Calculated properties

Within PET-OMat-S (machine-learned potential), HfNbC (hafnium niobium carbide) (Cm, #8) (remark: doubtful: the cell is unstable against strain in DFT) is found to have a G$_H$ of 65.55 GPa, a Hill Young's modulus E$_H$ of 173.5 GPa, a Poisson's ratio ν$_H$ in the Hill approximation of 0.323, a v$_L$ (polycrystal) of 4.948 km s⁻¹, a polycrystalline transverse sound velocity of 2.530 km s⁻¹ and a Debye temperature from elastic constants of 339.8 K.